Calculated properties

Crystal, Space group, Case, Functional, Remark, Result
regular-density glassy SiO2 (structure created by bond switching), -, "one Xe atom, deepest energy well in a single cell, centered 3.2 Å from the closest atom of the undisturbed matrix, with a closest contact of 3.27 Å between Xe and O", r2SCAN on r2SCAN+rVV10 geometries, not checked against measurements; the glass is a bond-switching model, "solution energy E_sol (gas-phase reference, negative = bound) 0.08 eV"
clean (-111) face of m-HfO2, -, "reaction GaMe3 → GaMe2* + Me* (dissociative adsorption), 1.31 nm² surface cell", r2SCAN+rVV10, -, post-reaction bond distance R(Ga-O) of the newly formed bond 1.91 Å; post-reaction bond distance R(C-Hf) of the newly formed bond 2.24 Å
the reaction NH2* → NH* + H* on Si-terminated tetragonal WSi2(112) precovered with 14.5 Si per nm², -, 1.24 nm² cell, optB88-vdW//rev-vdW-DF2, not checked against measurements; the surface itself rearranges; an adsorbed state may be short-lived; the search may have missed a lower arrangement of the layer, reaction energy with each species adsorbed separately -0.86 eV
oxygen vacancy (V_O) close to the interface between amorphous HfO2 and amorphous Al2O3, -, "layer: amorphous Al2O3, distance from interface 1: 0.1 Å, bonded atoms: 1 Al + 2 Hf", TASK, one site in one model; one charge is only metastable; the glass itself may hold the carrier; the defect moves or rebonds away from this site; a nearby site is lower; a lower state of another sort isn't counted; a lower structure may be missing; the same calculation in HSE06 missed its lab check, +2/+1 CTL referenced to the VBM of amorphous HfO2 5.95 eV
wurtzite aluminium nitride, -, "pair made of interstitial H and Ti incorporated on the Al sublattice, net magnetization 0 μB (q = +2), 1 μB (q = +1), metastable geometry for q = +1", DD-r2SCAN, one charge is never the lowest (negative U); the pair isn't bound at some charges, (2+/+) CTL above the VBM 3.42 eV; (2+/+) CTL below the CBM 3.23 eV
P substituting for Ni at the coincidence interface of Si-terminated NiSi2(111) with O-terminated α-quartz SiO2(0001), -, "solute at the most compressed of the Ni sites, 0.88 nm² of interface per solute, matching 7:4 surface unit cells, rotated 19.1°, SiO2 at 2.4% and 2.4% strain", r2SCAN, "not checked against measurements; an idealized interface, with no sites tried inside the SiO2; the partner has distorted; may depend strongly on the coverage", E_seg vs. substitutional solute in bulk NiSi2 (E_seg < 0: segregation favored) -0.44 eV
gaseous Nb(iPr)F4, -, name: tetrafluoro(isopropyl)niobium, binary-encounter-Bethe (BEB) theory on G0W0 levels//ωB97X-D3(BJ), not checked against measurements, Maxwellian electron-impact ionization rate coefficient at Te = 2 eV 1.5e-16 m³/s; Maxwellian electron-impact ionization rate coefficient at Te = 3 eV 1.6e-15 m³/s; Maxwellian electron-impact ionization rate coefficient at Te = 5 eV 1.4e-14 m³/s; Maxwellian electron-impact ionization rate coefficient at Te = 10 eV 9e-14 m³/s
Ta2N (tantalum heminitride), "P-31m, No. 162", "Cd diffusion via vacancies, Ta-substitutional, in a pair with V_Ta, rich limits at Δμi = 0 or zero vacancy formation energy, whichever is reached first, without other compounds", optB86b-vdW on r2SCAN geometries, the same calculation in r2SCAN missed its lab check; diffusion in real samples may be far faster, "activation energy of diffusion with equilibrium vacancies, Ta-rich 6.08 eV; activation energy of diffusion with equilibrium vacancies, N-rich 4.53 eV"
monoclinic zirconium(IV) oxide, "P2_1/c, No. 14", "pair made of Y incorporated on the Zr sublattice and F incorporated on the O sublattice, charge -1, spin 1/2, on the O site with 3 Zr at a mean 2.09 Å, about C1 symmetry, nucleus: O with 4 Zr at 2.14 to 2.30 Å, 2.14 Å from the atom with the most spin", HSE06, -, isotropic ¹⁷O HFCC 0.17 MHz; ¹⁷O dipolar hyperfine coupling T (A∥ = a_iso + 2T) -6.58 MHz; CQ(¹⁷O) 0.34 MHz; nuclear quadrupole coupling asymmetry η 0.79; Voronoi spin population of the atom 0.077 electrons; atomic p spin population ρp (PAW sphere) 0.017 electrons
transition state of the gas-phase protolysis NiCp2 + HBr → NiCpBr + CpH, -, on the triplet surface, ωB97X-D3(BJ), -, bond-forming H···C distance 1.87 Å; Mayer bond order of the incipient H···C bond 0.12
a bilayer of WSSe (S-W-Se from the bottom) on WSSe (Se-W-S from the bottom) in AbA BcB stacking, -, "at -4% biaxial strain, sites lettered from the bottom, anions in capitals", HSE06 on r2SCAN+rVV10 geometries, not checked against measurements, VB splitting at K (top two bands) 50 meV; difference in mean electrostatic potential at the atomic sites (upper layer minus lower) -45.8 mV
"NiSi-on-NiSi(111) thermal ALD (Ni/Si-terminated starting surface, Ni(PF3)4 pulse then SiH2I2 pulse)", -, "doses: 10 Pa for 2 s then 100 Pa for 10 s, with 5 s purges", a mean-field microkinetic model on optB88-vdW//rev-vdW-DF2 (worse than guessing on published processes), "this model missed its lab check; some by-products' volatility is assumed; no growth of NiSi; that may be false, as this functional puts deposition too far uphill", net growth per cycle (GPC) of Ni at 200 °C 0.0056 atoms/nm²; net growth per cycle (GPC) of Si at 200 °C 0.0058 atoms/nm²; net growth per cycle (GPC) of Si at 300 °C 0.035 atoms/nm²
"slab of Si0.5Ge0.5(100) with OH and H bonded to the Si and Ge atoms of each dimer, respectively, on alternating sides of the row", -, "etch step (*GeH)(*Si)2Si(OH) + HF(g) + HF(g) → (*GeH)(*Si)SiF(OH) + *SiH + HF(g) (HF breaking the Si-Si back bond, with a second HF as the proton's relay), 1.22 nm² surface cell, reaction at Si breaking its 2.35 Å bond, initial-state bond distances 1.66 Å (O), 2.35 Å (Si), 2.36 Å (Si) and 2.47 Å (Ge)", r2SCAN+rVV10, one random arrangement of the alloy, "Δμ⊥ per cell (outward positive, post-step minus pre-step surface, any gas product gone) -0.15 e Å"
isolated rhenium atom adsorbed on the graphene basal plane, -, -, transition-state theory on rev-vdW-DF2, "the same calculation in r2SCAN+rVV10 missed its lab check on barriers; the search for paths was incomplete; functionals disagree on its spin; the prefactor is assumed, and may be tenfold off; only a scale, as the barrier is under 3 kT", "rate constant k_hop(25 °C) per path, easiest direction 6e+12 s⁻¹; rate constant k_hop(100 °C) per path, easiest direction 7.5e+12 s⁻¹; rate constant k_hop(250 °C) per path, easiest direction 1.1e+13 s⁻¹; rate constant k_hop(400 °C) per path, easiest direction 1.4e+13 s⁻¹"
Ti (titanium), "P6_3/mmc, No. 194", "freestanding (0001) thin film (t = 3.01 nm), 13-layer slab", RPBE on rescaled r2SCAN geometries, functionals differ widely on its moments, maximum atomic magnetic moment 0.71 Bohr magnetons; minimum local magnetic moment (negative if antiparallel to the largest) -0.14 Bohr magnetons; sum of local magnetic moments per 13-atom cell 1.18 Bohr magnetons
Si2N2O, -, "recoiling Si atom, sinoite structure, axes c < b < a, bonded to 3 N and 1 O, 200-atom cell at 0 K, kicked along [-1 -0.34 0.94], 36° from pointing at a bonded neighbour, on a line that passes 0.9 Å from the N atom 3.8 Å ahead, one trajectory after a recoil of 32.6 eV", r2SCAN molecular dynamics, -, "final number of nitrogen vacancies (V_N) 0.00; final number of oxygen vacancies (V_O) 0.00; final number of silicon vacancies (V_Si) 1; number of displaced atoms remaining (interstitial, off-site or antisite) 1; number of same-species replacements 0.00; final displacement of the primary knock-on atom 4.9 Å"